DFT results

PBEsol on HSE06 geometries gives C on N's site next to Ca on Al's site in wurtzite AlN (P63mc) (charge +1, spin 1/2, about Cs symmetry, nucleus: N with 3 Al at 1.90 to 1.94 Å and 1 Ca at 2.23 Å, with the most spin) (remark: this charge is never the stable one) an a_iso(¹⁴N) of 13.9 MHz, an axial part b of the ¹⁴N hyperfine interaction (A∥ = a_iso + 2b) of 24.5 MHz, an e²Qq/h (¹⁴N) of 3.21 MHz and a N↑ − N↓ in the atom's Voronoi cell of 0.522 electrons.